We ran r²SCAN on monoclinic Co3Ni2Pt (C2/m) and found that its compression modulus is 225 GPa.
We ran r²SCAN on monoclinic BiCaO6SrTa(101) (P21) (remark: perhaps lowered by a distortion) and found that its surface formation energy is 1.0 J m-2.
We ran r2SCAN+rVV10 on hexagonal O2Th(20-21) (P63/mmc) (remark: perhaps lowered by a distortion) and found that its surface formation energy is 0.5 J m-2.
We ran r²SCAN on orthorhombic OZr2 (Imma) and found that its cell volume per atom is 16 A^3/atom.
We ran r2SCAN+rVV10 on trigonal Na2Ba4C12H7 (P3m1) and found that its magnetization M is 0.0 Bohr magnetons per atom.
When orthorhombic OsSSi (Pmn21) is calculated with DD-r2SCANH with spin-orbit coupling, the calculated bandgap is 1.0 eV.
We ran r²SCAN on trigonal As34Ga37(10-10) (P3) (remark: on the second side of (10−10), next to As and Ga) and found that its dissociative chemisorption energy of H2 with fragments on neighbouring sites at the r²SCAN level is -0.62 eV.
We ran DD-RSH-CAM, as a correction to r2SCAN+rVV10 on monoclinic GaLa2N3(010) (C2/c) (remark: about 1.5 eV more on a face of like energy) and found that its DD-RSH-CAM ionization potential is 2.84 eV and its electron affinity (EA) from the DD-RSH-CAM hybrid functional is 0.10 eV.
We ran r²SCAN on tetragonal GeO4Zr (I41/a) and found that its electronic dielectric permittivity εel (r2SCAN meta-GGA) is 4.53.
When ErVO4 (I41/a) is calculated with r²SCAN (remark: 4f moments left out), the magnetization M is 0.0 Bohr magnetons per atom.
When NiTeO3 (P63) is calculated with r2SCAN+U, the formation energy with respect to competing phases is 33 meV/atom.
We ran r2SCAN+D4 on monoclinic AsSb2Se (Cm) and found that its elastic shear modulus is 14 GPa and its E-modulus is 39 GPa.
We ran r²SCAN on rhombohedral Ge3N8Sn3 (R-3m) and found that its elastic shear modulus is 141 GPa and its E-modulus is 346 GPa.
We ran r2SCAN+rVV10 on cubic CsO3Pa (Pm-3m) and found that its magnetization M is 0.0 Bohr magnetons per atom.
When the (0001) surface of RbKSn2O3 (R-3m) is calculated with r²SCAN, the surface formation energy is 0.2 J m-2.
When rhombohedral Ni9Pt7(0001) (R-3m) is calculated with r²SCAN (remark: on the Ni3Pt side of (0001), with the saddle 0.18 eV below the gas), the ΔE‡_diss from H2O(g) (r²SCAN) is 0.00 eV.
When tetragonal BaO5SiSr2 (I4/mcm) is calculated with r²SCAN, the compression modulus is 94 GPa.
When rhombohedral CoPdPt (R-3m) is calculated with r²SCAN, the magnetization M is 0.9 Bohr magnetons per atom.
When triclinic As7Ni7RhSSe8 (P1) is calculated with r²SCAN, the largest atom-resolved magnetic moment is 0.83 μ_B, the saturation magnetization is 0.00 T, the abs((N_↑ − N_↓)/(N_↑ + N_↓)) at EF is 0.00 % and the energy of the lowest non-ferromagnetic order relative to the ferromagnetic state is -16 meV per magnetic atom.
We ran GGA-PBEsol on monoclinic Li2N12Ti9(001) (C2/m) and found that its work function Φ is 2.7 eV.
When Zr3TaN4 (Pm-3m) is calculated with r²SCAN, the enthalpy of formation is -1.7 eV atom⁻¹.
When eta-carbide-type Cu3OTi3 is calculated with r²SCAN, the elastic shear modulus is 83 GPa and the E-modulus is 215 GPa.
When GdLu7Mo12O48 (P1) is calculated with r²SCAN, the cell volume per atom is 20 A^3/atom.
We ran r²SCAN on Fr2Pd3Se4 (Fmmm) and found that its elastic shear modulus is 9 GPa and its E-modulus is 24 GPa.